Computed values

one adsorbed Rh atom at a B-type step (triangular, {111}-like step face) on Rh(111) by transition-state theory on PBEsol (remark: the same calculation in r2SCAN+rVV10 missed its lab check on barriers) → per-path rate constant for interlayer hopping down the step at 25 °C 160 s⁻¹, per-path rate constant for interlayer hopping down the step at 100 °C 16000 s⁻¹, per-path rate constant for interlayer hopping down the step at 250 °C 3.3e+06 s⁻¹, per-path rate constant for interlayer hopping down the step at 400 °C 6.2e+07 s⁻¹
single Cu adatom at a B-type step on Cu(111) with 50% Ni in the edge row, at every other site by transition-state theory on PBEsol with r2SCAN+rVV10's prefactor (remark: the same calculation in r2SCAN+rVV10 missed its lab check on barriers; the added element's arrangement is assumed) → per-path rate constant for interlayer hopping down the step at 25 °C 7300 s⁻¹, per-path rate constant for interlayer hopping down the step at 100 °C 360000 s⁻¹, per-path rate constant for interlayer hopping down the step at 250 °C 3.1e+07 s⁻¹, per-path rate constant for interlayer hopping down the step at 400 °C 3.7e+08 s⁻¹
single adsorbed Ru atom at a B step on Ru(0001) with a triangular microfacet and an ordered Cu in every third edge site by transition-state theory on r2SCAN+rVV10 with PBEsol's prefactor (remark: this method missed its lab check on barriers; the program warned about an electronic state; functionals disagree on its spin; the slab's magnetism may be an artefact; the added element's arrangement is assumed) → per-path rate constant for interlayer hopping down the step at 25 °C 0.12 s⁻¹, per-path rate constant for interlayer hopping down the step at 100 °C 57 s⁻¹, per-path rate constant for interlayer hopping down the step at 250 °C 66000 s⁻¹, per-path rate constant for interlayer hopping down the step at 400 °C 3.3e+06 s⁻¹
a single Mo adatom at a close-packed step, with Al in every second site of its edge, of Mo(110) by transition-state theory on RPBE with r2SCAN+rVV10's prefactor (remark: the same calculation in r2SCAN+rVV10 missed its lab check on barriers; the adatom is metastable, as it's lower once it enters or rearranges the surface; the added element's arrangement is assumed) → per-path rate constant for interlayer hopping down the step at 25 °C 1.1e-20 s⁻¹, per-path rate constant for interlayer hopping down the step at 100 °C 4.4e-14 s⁻¹, per-path rate constant for interlayer hopping down the step at 250 °C 1.4e-06 s⁻¹, per-path rate constant for interlayer hopping down the step at 400 °C 0.021 s⁻¹
single Ir adatom at a B-type step on Ir(111) with 50% Mn in the edge row, at every other site by transition-state theory on r2SCAN+rVV10 with PBEsol's prefactor (remark: this method missed its lab check on barriers; the adatom is metastable, as it's lower once it enters or rearranges the surface; the added element's arrangement is assumed) → per-path rate constant for interlayer hopping down the step at 25 °C 6.5e-07 s⁻¹, per-path rate constant for interlayer hopping down the step at 100 °C 0.0034 s⁻¹, per-path rate constant for interlayer hopping down the step at 250 °C 58 s⁻¹, per-path rate constant for interlayer hopping down the step at 400 °C 13000 s⁻¹
Cu/Co(0001) (single adatom, B step, triangular microfacet) by transition-state theory on RPBE (remark: the same calculation in r2SCAN+rVV10 missed its lab check on barriers) → per-path rate constant for interlayer hopping down the step at 25 °C 41000 s⁻¹, per-path rate constant for interlayer hopping down the step at 100 °C 1.4e+06 s⁻¹, per-path rate constant for interlayer hopping down the step at 250 °C 7.5e+07 s⁻¹, per-path rate constant for interlayer hopping down the step at 400 °C 6.9e+08 s⁻¹